Simulation summary

r2SCAN ΔSCF on r2SCAN+rVV10 geometries predicts that a Ti atom (bonded to 4 Br, and to 2 Si and 2 Ti of the surface) of intact adsorbed TiBr4 on clean C54-TiSi₂(001) (adsorbate coverage of 0.64 per nm²) (remark: its lab check passed, but had no case like this; the thin slab distorts; the surface is metastable, as it has a lower form; partly dissociated, with a bond stretched by over 18%; its calibration, in a metal, may not carry over; less sure for a transition metal in a compound) has a Ti 2p3/2 core-level binding energy relative to E_F (calibrated against one experimental peak) of 454.34 eV.
r2SCAN ΔSCF predicts that a Ti atom (bonded to 5 N at 2.05 to 2.16 Å; 2.1 Å from the defect's centre; in the electrode's outer plane) at an O vacancy (2.0 Å into the monoclinic ZrO2(010) from the electrode's outer plane) in a stack of (010)-oriented monoclinic ZrO₂ between two (001)-oriented TiN electrodes (remark: atoms' shifts narrowly missed their lab check; one small model of the interface; the stack has a lower, rebuilt form; the stack's own moments are left out) has a Ti 2p3/2 BE (vs. E_F, calibrated to one measured line) of 454.82 eV and a ΔBE of Ti 2p (reference: mean line inside the electrode, defect absent) of -0.30 eV.
r2SCAN ΔSCF on r2SCAN+rVV10 geometries gives a surface Ti atom (bonded to 4 O and 2 F, and to O of the adsorbate; 1.5 Å below the adsorbate-free surface's top heavy atom) beside intact adsorbed MeOH on fluorinated rutile-type TiO₂(110) with 5.2 F/nm² in on-top sites and 5.2 F/nm² in bridge sites (adsorbate coverage of 0.87 per nm²) (remark: its lab check passed, but had no case like this; one of several forms of this termination; the surface is metastable, as it has a lower form; its calibration, in a metal, may not carry over; less sure, as electrons probably drifted into a level that the hole pulls down; functionals disagree widely; less sure for a transition metal in a compound) an E_B(Ti 2p3/2) (adsorbate-free surface E_vac = 0, calibrated to one experimental line) of 465.84 eV.
PBEsol ΔSCF on r2SCAN+rVV10 geometries predicts that a surface Ti atom (bonded to H and 9 Ti, and to Si of the adsorbate; 0.1 Å above the adsorbate-free surface's top heavy atom) beside the adsorbed product of the step SiH4 → SiH3* + H* on bare (0001)-oriented titanium surface (adsorbate coverage of 0.84 per nm²) (remark: its lab check passed, but had no case like this; the product may have lower forms) has a Ti 2p3/2 core-level binding energy relative to E_F (calibrated against one experimental peak) of 453.61 eV and a ΔE_B(Ti 2p3/2) relative to the substrate line of -0.13 eV.
r2SCAN ΔSCF on r2SCAN+rVV10 geometries predicts that a surface Ti atom (bonded to 3 N, and to 2 F of the adsorbate; 1.0 Å above the adsorbate-free surface's top heavy atom) beside reacted XeF2 (split into Xe (with no bond to the surface) and 2 × F (on Ti)) on fully NH-covered TiN(111), with NH on the N sites that continue the bulk lattice (adsorbate coverage of 1.08 per nm²) (remark: its lab check passed, but had no case like this; an idealized termination; its calibration, in a metal, may not carry over; other products may be lower) has a Ti 2p3/2 core-level binding energy relative to E_F (calibrated against one experimental peak) of 456.28 eV.